Computed values

1. dissociation of adsorbed AlH(CH₃)₂ into adsorbed Al(CH₃)₂ and adsorbed H on the Al-terminated (100) surface of RuAl precovered with 2.5 ethylcyclopentadienyl (EtCp) per nm², supercell area of 1.61 nm²: rev-vdW-DF2 (remark: this method missed its lab check on clean surfaces' barriers; the layer rearranges into a higher form than its reference, and a lower one may exist; the search may have missed a lower arrangement of the layer; the clean surface's cell may differ in width) coverage-induced shift of the transition-state energy from its clean-surface value, both relative to the gas phase 1.13 eV
2. Si₂H₆_ads + F_ads → SiH₃SiH₂_ads + HF_ads on the Si-terminated tetragonal MoSi₂(112) surface pre-covered by 14.5 fluorine atoms per square nanometre, supercell area of 1.24 nm²: rev-vdW-DF2 (remark: this method missed its lab check on clean surfaces' barriers; the layer has a lower arrangement that the search missed; the barrier may be too high, as the path starts above the reactants' lowest state; the surface itself rearranges; the layer rearranges into a higher form than its reference, and a lower one may exist; may include a further rebuilding of the surface) coverage-induced shift of the transition-state energy from its clean-surface value, both relative to the gas phase 1.53 eV